Simulation summary

| crystal | symmetry | case | functional | remark | result |
|---|---|---|---|---|---|
| orthorhombic As2In3P(1 0 0) | Imm2, orthorhombic | 8.5 Å film | DFT-PBEsol | - | average distance from each atom to its closest neighbor 2.557 angstrom; film thickness (nucleus to nucleus) 7.011 angstrom; shortest interatomic distance d_min 2.517 angstrom |
| orthorhombic BaCO3(0 0 1) | Pnma, orthorhombic | 4.4 Å film | DFT (LDA) | - | average distance from each atom to its closest neighbor 1.546 angstrom; film thickness (nucleus to nucleus) 3.818 angstrom; shortest interatomic distance d_min 1.284 angstrom |
| BiSb3Se3Te3 | - | two-dimensional structure | DFT-PBEsol | - | average distance from each atom to its closest neighbor 2.869 angstrom; thickness d from the bottommost to the topmost atom 7.555 angstrom; lattice parameter along the a axis 4.143 angstrom; lattice parameter b 7.144 angstrom; mean Te–neighbor distance (3 nearest neighbors) 3.022 angstrom; mean Se–neighbor distance (3 nearest neighbors) 2.881 angstrom |
| rhombohedral In2S3(11-20) | R-3, rhombohedral | 6.5 Å film | DFT (LDA) | - | average distance from each atom to its closest neighbor 2.436 angstrom; film thickness (nucleus to nucleus) 5.590 angstrom; shortest interatomic distance d_min 2.370 angstrom |
| β-N4Sn3(0001) | - | 5.2 Å film | DFT-PBEsol | doubtful: the cell's symmetry or starting geometry may have kept it from a lower structure | average distance from each atom to its closest neighbor 2.011 angstrom; film thickness (nucleus to nucleus) 4.790 angstrom; shortest interatomic distance d_min 1.941 angstrom |
| tetragonal Cu5Ni(1 1 0) | P4/mmm, tetragonal | 7.1 Å film | DFT-PBEsol | - | average distance from each atom to its closest neighbor 2.454 angstrom; film thickness (nucleus to nucleus) 5.303 angstrom; shortest interatomic distance d_min 2.410 angstrom |
| HfSn2 | P6222 | (0001) surface, 12.6 Å film | DFT-PBEsol | - | average distance from each atom to its closest neighbor 2.952 angstrom; film thickness (nucleus to nucleus) 10.37 angstrom; shortest interatomic distance d_min 2.872 angstrom |
| B2 AlCo(1 1 0) | - | 6.0 Å film | DFT-PBE | - | average distance from each atom to its closest neighbor 2.446 angstrom; film thickness (nucleus to nucleus) 4.203 angstrom; shortest interatomic distance d_min 2.414 angstrom |
| orthorhombic InN5Sc2Y2(0 1 0) | Immm, orthorhombic | 9.3 Å film | DFT-PBEsol | - | average distance from each atom to its closest neighbor 2.239 angstrom; film thickness (nucleus to nucleus) 7.174 angstrom; shortest interatomic distance d_min 2.173 angstrom |
| tetragonal Al3Ru2(0 0 1) | I4/mmm, tetragonal | 14.3 Å film | DFT-PBE | - | average distance from each atom to its closest neighbor 2.543 angstrom; film thickness (nucleus to nucleus) 12.61 angstrom; shortest interatomic distance d_min 2.489 angstrom |
| ilmenite MgO3Sn(0001) | - | 9.5 Å film | DFT-PBE | - | average distance from each atom to its closest neighbor 2.010 angstrom; film thickness (nucleus to nucleus) 7.650 angstrom; shortest interatomic distance d_min 1.914 angstrom |
| tetragonal LiO2Ti(0 0 1) | I41/amd, tetragonal | 6.3 Å film | DFT (r2SCAN) | - | average distance from each atom to its closest neighbor 2.005 angstrom; film thickness (nucleus to nucleus) 4.304 angstrom; shortest interatomic distance d_min 1.967 angstrom |
| ZrTiCS | R3m | (11-20) surface, 5.0 Å film | DFT-PBE | - | average distance from each atom to its closest neighbor 2.250 angstrom; film thickness (nucleus to nucleus) 3.866 angstrom; shortest interatomic distance d_min 2.096 angstrom |
| InTi3 | - | film, in (0001) orientation,, about 7 Å thick, with Hf for the outermost In | DFT-PBEsol | - | average distance from each atom to its closest neighbor 2.835 angstrom; thickness d from the bottommost to the topmost atom 5.167 angstrom; separation between a replacement atom and the closest atom in the rest of the thin film 2.932 angstrom |
| monoclinic Al7Co(1 1 0) | P2/m, monoclinic | 7.2 Å film | DFT-PBEsol | - | average distance from each atom to its closest neighbor 2.579 angstrom; film thickness (nucleus to nucleus) 6.410 angstrom; shortest interatomic distance d_min 2.413 angstrom |
| orthorhombic KNaTe(0 0 1) | Pnma, orthorhombic | 9.4 Å film | DFT-PBE | - | average distance from each atom to its closest neighbor 3.177 angstrom; film thickness (nucleus to nucleus) 7.978 angstrom; shortest interatomic distance d_min 3.018 angstrom |
| monoclinic S3Te2Zn5(1 0 0) | C2, monoclinic | 17.8 Å film | DFT-PBEsol | - | average distance from each atom to its closest neighbor 2.351 angstrom; film thickness (nucleus to nucleus) 17.79 angstrom; shortest interatomic distance d_min 2.148 angstrom |
| trigonal HgSSeZn(11-20) | P3m1, trigonal | 4.1 Å film | DFT-PBE | - | average distance from each atom to its closest neighbor 2.362 angstrom; film thickness (nucleus to nucleus) 2.452 angstrom; shortest interatomic distance d_min 2.280 angstrom |
| tetragonal SiVZr(1 0 0) | P4/nmm, tetragonal | 7.4 Å film | DFT-PBE | - | average distance from each atom to its closest neighbor 2.571 angstrom; film thickness (nucleus to nucleus) 5.583 angstrom; shortest interatomic distance d_min 2.506 angstrom |
| rhombohedral AgAl2Ni(11-20) | R3m, rhombohedral | 7.1 Å film | DFT-PBE | - | average distance from each atom to its closest neighbor 2.528 angstrom; film thickness (nucleus to nucleus) 5.778 angstrom; shortest interatomic distance d_min 2.311 angstrom |
| monoclinic Ag3KSe2(1 1 0) | C2/m, monoclinic | 12.7 Å film | DFT-PBE | - | average distance from each atom to its closest neighbor 2.663 angstrom; film thickness (nucleus to nucleus) 12.91 angstrom; shortest interatomic distance d_min 2.490 angstrom |
| orthorhombic Mo4W(0 1 0) | Fmmm, orthorhombic | 8.9 Å film | DFT-PBEsol | - | average distance from each atom to its closest neighbor 2.645 angstrom; film thickness (nucleus to nucleus) 6.528 angstrom; shortest interatomic distance d_min 2.636 angstrom |
| monoclinic Ca2N3V(0 0 1) | C2/c, monoclinic | 17.2 Å film | DFT-PBEsol | - | average distance from each atom to its closest neighbor 1.972 angstrom; film thickness (nucleus to nucleus) 16.22 angstrom; shortest interatomic distance d_min 1.704 angstrom |
| CaCl2 | Fm-3m | (111) surface, 11.5 Å film | DFT (r2SCAN) | - | average distance from each atom to its closest neighbor 2.901 angstrom; film thickness (nucleus to nucleus) 9.903 angstrom; shortest interatomic distance d_min 2.879 angstrom |